Calculated properties

MgRhCuSn(110) surface (space group #216), film thickness 4.4 Å by vdW-DF-cx -> work function 3.42 eV
Hf2SnSSe5 (space group P3m1) by r²SCAN+D3(BJ) -> lattice constant a 3.757 Å, lattice constant c 18.53 Å
Y3CoTe (space group P21/m) by AM05 (remark: doubtful: it includes the strain energy of another functional's geometry) -> formation energy -0.64 eV/atom
SrCaSb (space group I4/mmm), (100) surface, 4.8 Å film by HSE12s -> ionization energy 2.46 eV
Y₂PtGa₂(010) surface (space group #12), film thickness 4.3 Å by r²SCAN+D3(BJ) -> work function 3.50 eV
Mn₂AlO₆(101̄0) surface (space group #162), film thickness 12.2 Å by hybrid DFT (HSE06) -> ionization energy 7.03 eV
Hf₈C₂N₃(110) surface (space group #12), film thickness 11.0 Å by r²SCAN+SOC -> work function 3.13 eV
Rb₆Li₂Ag₄BiSb₃ (space group #8) by hybrid DFT (HSE06) -> volume 36.2 Å³/atom